{"compound": "tetragonal SrCaSn2O6", "space_group": "P4/mmm, tetragonal", "system": "on the lattice of SrPbSn2O6", "method": "r²SCAN", "remark": "doubtful", "hole mass (harmonic mean over directions) [m_e]": 1.062}